Calculated properties

formula, symmetry, system, theory, result
cubic AsNbRu, F-43m, temperature: 300, "Boltzmann equation in PET-OMat, on a structure that the potential relaxed and DFT didn't", "coherence fraction κC/κL at 300 K (MLIP, BTE) 0.0 %; relative weight of the four-phonon channel in the scattering of phonons that carry heat, from MLIP-based Boltzmann transport at 300 K 6 %; thermal-conductivity-weighted median phonon mean free path at 300 K from the BTE with a machine-learning interatomic potential 44.6 nm"
RbLaW2O8, I-4, temperature: 300, "Boltzmann equation in PET-MAD, on a structure that the potential relaxed and DFT didn't", "coherence fraction κC/κL at 300 K (MLIP, BTE) 14 %; relative weight of the four-phonon channel in the scattering of phonons that carry heat, from MLIP-based Boltzmann transport at 300 K 8 %; thermal-conductivity-weighted median phonon mean free path at 300 K from the BTE with a machine-learning interatomic potential 13.3 nm"
orthorhombic AgBrIn2S3, Ima2, temperature: 300, "Boltzmann equation in PET-MAD, on a structure that the potential relaxed and DFT didn't", "coherence fraction κC/κL at 300 K (MLIP, BTE) 19 %; relative weight of the four-phonon channel in the scattering of phonons that carry heat, from MLIP-based Boltzmann transport at 300 K 14 %; thermal-conductivity-weighted median phonon mean free path at 300 K from the BTE with a machine-learning interatomic potential 20.9 nm"
tetragonal La4O4SeTe, P4/mmm, temperature: 300, "Boltzmann equation in PET-MAD, on a structure that the potential relaxed and DFT didn't", "coherence fraction κC/κL at 300 K (MLIP, BTE) 2 %; relative weight of the four-phonon channel in the scattering of phonons that carry heat, from MLIP-based Boltzmann transport at 300 K 12 %; thermal-conductivity-weighted median phonon mean free path at 300 K from the BTE with a machine-learning interatomic potential 25.1 nm"
RhIrSe2S, P21/m, temperature: 300, "Boltzmann equation in PET-MAD, on a structure that the potential relaxed and DFT didn't", "coherence fraction κC/κL at 300 K (MLIP, BTE) 3 %; relative weight of the four-phonon channel in the scattering of phonons that carry heat, from MLIP-based Boltzmann transport at 300 K 3 %; thermal-conductivity-weighted median phonon mean free path at 300 K from the BTE with a machine-learning interatomic potential 24.3 nm"
cubic Ca3O12Sn3Y2, Ia-3d, temperature: 300, "Boltzmann equation in PET-MAD, on a structure that the potential relaxed and DFT didn't", "coherence fraction κC/κL at 300 K (MLIP, BTE) 51 %; relative weight of the four-phonon channel in the scattering of phonons that carry heat, from MLIP-based Boltzmann transport at 300 K 6 %; thermal-conductivity-weighted median phonon mean free path at 300 K from the BTE with a machine-learning interatomic potential 9.3 nm; lattice thermal conductivity along the a axis at 300 K from the Boltzmann transport equation with a machine learning interatomic potential 1.34 W m-1 K-1; bb component of the lattice thermal conductivity tensor at 300 K (BTE with MLIP force constants) 1.34 W m-1 K-1; c-axis lattice thermal conductivity at 300 K from the Boltzmann transport equation with a machine-learned potential 1.34 W m-1 K-1"
orthorhombic O4SnTi, Pnc2, temperature: 300, "Boltzmann equation in PET-MAD, on a structure that the potential relaxed and DFT didn't", "coherence fraction κC/κL at 300 K (MLIP, BTE) 3 %; relative weight of the four-phonon channel in the scattering of phonons that carry heat, from MLIP-based Boltzmann transport at 300 K 3 %; thermal-conductivity-weighted median phonon mean free path at 300 K from the BTE with a machine-learning interatomic potential 44.1 nm"
monoclinic Ca2Mg2O12Sb2W, C2/m, temperature: 300, "Boltzmann equation in PET-MAD, on a structure that the potential relaxed and DFT didn't", "coherence fraction κC/κL at 300 K (MLIP, BTE) 7 %; relative weight of the four-phonon channel in the scattering of phonons that carry heat, from MLIP-based Boltzmann transport at 300 K 3 %; thermal-conductivity-weighted median phonon mean free path at 300 K from the BTE with a machine-learning interatomic potential 28.8 nm"
La2S3, P-3m1, temperature: 300, "Boltzmann equation in PET-MAD, on a structure that the potential relaxed and DFT didn't", "coherence fraction κC/κL at 300 K (MLIP, BTE) 12 %; relative weight of the four-phonon channel in the scattering of phonons that carry heat, from MLIP-based Boltzmann transport at 300 K 13 %; thermal-conductivity-weighted median phonon mean free path at 300 K from the BTE with a machine-learning interatomic potential 7.5 nm"
orthorhombic PbS3Te, P2_12_12_1, temperature: 300, "Boltzmann equation in PET-MAD, on a structure that the potential relaxed and DFT didn't", "coherence fraction κC/κL at 300 K (MLIP, BTE) 49 %; relative weight of the four-phonon channel in the scattering of phonons that carry heat, from MLIP-based Boltzmann transport at 300 K 15 %; thermal-conductivity-weighted median phonon mean free path at 300 K from the BTE with a machine-learning interatomic potential 2.5 nm"
InF3, R-3c, temperature: 300, "Boltzmann equation in PET-MAD, on a structure that the potential relaxed and DFT didn't", "coherence fraction κC/κL at 300 K (MLIP, BTE) 8 %; relative weight of the four-phonon channel in the scattering of phonons that carry heat, from MLIP-based Boltzmann transport at 300 K 17 %; thermal-conductivity-weighted median phonon mean free path at 300 K from the BTE with a machine-learning interatomic potential 13.6 nm"
Pt4SeS3, P-4m2, temperature: 300, "Boltzmann equation in PET-MAD, on a structure that the potential relaxed and DFT didn't", "coherence fraction κC/κL at 300 K (MLIP, BTE) 0.0 %; relative weight of the four-phonon channel in the scattering of phonons that carry heat, from MLIP-based Boltzmann transport at 300 K 9 %; thermal-conductivity-weighted median phonon mean free path at 300 K from the BTE with a machine-learning interatomic potential 154.1 nm"
cubic RhSSb, P2_13, temperature: 300, "Boltzmann equation in PET-MAD, on a structure that the potential relaxed and DFT didn't", "coherence fraction κC/κL at 300 K (MLIP, BTE) 0.0 %; relative weight of the four-phonon channel in the scattering of phonons that carry heat, from MLIP-based Boltzmann transport at 300 K 3 %; thermal-conductivity-weighted median phonon mean free path at 300 K from the BTE with a machine-learning interatomic potential 110.2 nm"
tetragonal LaO4V, -, temperature: 300, "Boltzmann equation in PET-MAD, on a structure that the potential relaxed and DFT didn't", "coherence fraction κC/κL at 300 K (MLIP, BTE) 5 %; relative weight of the four-phonon channel in the scattering of phonons that carry heat, from MLIP-based Boltzmann transport at 300 K 13 %; thermal-conductivity-weighted median phonon mean free path at 300 K from the BTE with a machine-learning interatomic potential 27.3 nm"
alpha-CdCrO4, -, temperature: 300, "Boltzmann equation in PET-MAD, on a structure that the potential relaxed and DFT didn't", "coherence fraction κC/κL at 300 K (MLIP, BTE) 7 %; relative weight of the four-phonon channel in the scattering of phonons that carry heat, from MLIP-based Boltzmann transport at 300 K 17 %; thermal-conductivity-weighted median phonon mean free path at 300 K from the BTE with a machine-learning interatomic potential 21.1 nm"
monoclinic CaS4Sc2, C2/m, temperature: 300, "Boltzmann equation in PET-MAD, on a structure that the potential relaxed and DFT didn't", "coherence fraction κC/κL at 300 K (MLIP, BTE) 7 %; thermal-conductivity-weighted median phonon mean free path at 300 K from the BTE with a machine-learning interatomic potential 19.1 nm"